| compound | symmetry | functional | total oscillator strength density of the lowest-lying bright exciton [per nm³] | ΔEST [meV] | lowest bright exciton oscillator strength for optimally polarised light [per nm³] | S1 exciton binding energy (BSE) [eV] | splitting between the lowest singlet and the lowest bright exciton [meV] |
|---|---|---|---|---|---|---|---|
| KNH2 | P21/m | the Bethe-Salpeter equation (on r2SCAN's bands) | 1.40 | 248.9 | 4.2 | 0.945 | 0.000 |
| cuprous aluminum tetrabromide (CuAlBr4) | No. 112 | the Bethe-Salpeter equation (on r2SCAN's bands) | 0.59 | 314.5 | 1.8 | 0.643 | 0.000 |